Simulation summary

Ba₂RhNbO₆ in P6₃/mmc, hexagonal (evaluated at temperature T = 600 K) was studied in r²SCAN, where its frequency at which the normalised accumulated lattice thermal conductivity reaches 50% equals 65 cm^-1 and its frequency at which the normalised accumulated lattice thermal conductivity reaches 90% equals 251 cm^-1.
Ag₂AuAlF₆ in C2/m, monoclinic (evaluated at temperature T = 300 K) was studied in r²SCAN, where its frequency at 50% cumulative lattice thermal conductivity for 100 nm grains equals 44 cm^-1 and its frequency at 90% cumulative lattice thermal conductivity for 100 nm grains equals 250 cm^-1.
Bi₂Ge₂Se₅ in P3̄m1, trigonal was studied in r²SCAN+rVV10 (remark: has imaginary modes; without LO-TO splitting), where its highest phonon wavenumber at q = 0 (without LO–TO splitting) equals 190 cm^-1.
Within r²SCAN + spin-orbit coupling, electrons in SrAg2GeSe4 in I222 (remark: The undoped crystal's own electrons and holes change the coefficient by 10 μV/K or more up to 10¹⁹ per cm³ at 600 K and up to 10¹⁹ at 900 K, and the second set's often at heavier doping and lower temperature too. Those values hang on the gap, and on giving electrons and holes the same relaxation time. r2SCAN usually makes a gap too narrow. HSE06 gives these bands a gap of 0.73 eV) is found to have a thermopower S with 1e+18 carriers/cm³ at 900 K of -25 uV/K, a thermopower S with 1e+19 carriers/cm³ at 900 K of -168 uV/K, a thermopower S with 1e+20 carriers/cm³ at 900 K of -200 uV/K and a thermopower S with 1e+21 carriers/cm³ at 900 K of -95 uV/K.
Rb2S3 in Cmc21 was studied in r²SCAN and r²SCAN+rVV10, where its max. EO coefficient r_ij equals 12.2 pm/V, its largest product of the cubed refractive index and the Pockels coefficient equals 90.2 pm/V and its maximum n³r/ε with ε along the applied field equals 13.8 pm/V.
Holes in CsNaTe in P4/nmm, tetragonal was studied in HSE06 + spin-orbit coupling, where its peak τ-scaled power factor σS²/τ at 300 K equals 3.8 ×10¹⁰ W/(m K² s), its peak τ-scaled power factor σS²/τ at 600 K equals 8.4 ×10¹⁰ W/(m K² s) and its peak τ-scaled power factor σS²/τ at 900 K equals 16 ×10¹⁰ W/(m K² s).
NbS in P6̄m2, hexagonal (evaluated at temperature T = 300 K) was studied in r²SCAN, where its force from third-order IFCs as % of that from second-order IFCs at classical thermal displacements equals 14, its four-phonon scattering as a percentage of all scattering of heat-carrying phonons equals 5 and its wave-like tunneling share of κ_L in percent equals 0.00.
Within r²SCAN and r²SCAN+rVV10, BaSrCa2Sb2O in I4mm is found to have a static relative permittivity of 17.2.